Simulation summary

Compound & Space group & System & Theory & Remark & Result \\
\hline
ordered W0.5Mo0.5 & Cmme & -0.8% biaxial strain in the (001) plane & DFT (LDA) & doubtful & total energy per atom referenced to zero strain 3.104 meV per atom \\
Al4Ga3BN8 & Pm & - & PET-OMat-S (machine-learned potential) & - & formation energy per atom -1.0 eV per atom \\
Li3Al2Bi2 & C2/m & -1.6% biaxial strain in the (100) plane & DFT-PBEsol & - & cell length a 16.86 Å; lattice parameter b 4.452 Å; unit-cell parameter c 4.296 Å; volumetric mass density 5.202 g/cc; mean NN distance 2.799 Å; shortest Bi–X distance (X in the first shell) 2.766 Å \\
GeSi2 & I-4m2 & +1% uniaxial strain along [001] & GFN1-xTB (tight binding) & - & atomic volume 23 Å³ per atom \\
ordered GaP0.5As0.5 & P-4m2 & - & GFN1-xTB (tight binding) & - & Voigt–Reuss–Hill shear modulus 33.38 GPa; Hill Young's modulus E_H 85.06 GPa; elastic stiffness c11 113.7 GPa; elastic stiffness c12 28.35 GPa; elastic stiffness c13 46.72 GPa; elastic stiffness c33 94.12 GPa \\
barium disulfide & C2/c & +1% biaxial strain in the (001) plane & DFT-PBEsol & - & lowest ω_opt(Γ) (< 0 if imaginary) 68.34 cm-1; mean electronic dielectric constant ε_∞ 5.408; long-wavelength refractive index n_∞ averaged over polarisation directions 2.325 \\
ordered Si1.5Sn0.25Ge0.25C & P1 & - & PET-OMat-S (machine-learned potential) & - & bulk elastic modulus 133 GPa \\
Co2CuNi & Pmm2 & -2.4% biaxial strain in the (001) plane & DFT-PBEsol & - & DOS near E_F (about ±0.2 eV) 1.046 states/eV per atom; ⟨v_F⟩ 2.521 10⁵ m/s; spin polarisation of the electronic states near the Fermi level -69.25 %; largest on-site spin moment 1.577 μB; total energy per atom referenced to zero strain 14.62 meV per atom; mean biaxial stress (tension positive) -9.191 GPa \\